DFT results

When ordered Hf₀.₈Zr₀.₂N(100) in I4/m, tetragonal (top layer HfN, then HfN and ZrN) is calculated with r2SCAN meta-GGA, the vacuum work function is 2.65 eV. When I substituting for Te in rhombohedral Bi₂Te₃ (6c (0, 0, 0.21)) is calculated with r2SCAN+rVV10 with HSE06 band edges (remark: further charges may be stable), the (0/+1) CTL above the VBM is 0.85 eV and the (0/+1) CTL below the CBM is 0.00 eV.